DFT results

1. Nb22TiTa in C2/m, monoclinic: HSE06 hybrid DFT (remark: doubtful: it includes the strain energy of another functional's geometry) formation energy 0.01 eV/atom
2. CoNi3Cu4 in R3m: r2SCAN meta-GGA formation energy 0.05 eV/atom
3. Si4SeS3 in C2, monoclinic: rVV10 formation energy -0.39 eV/atom
4. PdCo3 in P63/mmc, hexagonal: r2SCAN meta-GGA formation energy -0.01 eV/atom
5. AlAsSiS in P3m1, trigonal: MS-PBEl (remark: doubtful: it includes the strain energy of another functional's geometry) formation energy -0.51 eV/atom
6. Sr2Sn3O8 in C2/m: AM05 (remark: doubtful: it includes the strain energy of another functional's geometry) formation energy -2.10 eV/atom
7. ZnCuMg4 in I422, tetragonal: DFT (PBEsol) formation energy -0.08 eV/atom
8. PbCdSTe in R3m: r2SCAN meta-GGA formation energy -0.53 eV/atom
9. Pt2Nb in I4/mmm, tetragonal: r2SCAN+rVV10+SOC (remark: doubtful: it includes the strain energy of another functional's geometry) formation energy -0.71 eV/atom
10. Ta5Nb3C4 in Cm: DFT (PBEsol) formation energy -0.62 eV/atom
11. Zn4Pd3AgBa2 in C222, orthorhombic: HSE06 hybrid DFT formation energy -0.49 eV/atom
12. Ga3Rh4Sc in R-3m, rhombohedral: DFT (PBEsol) formation energy -0.86 eV/atom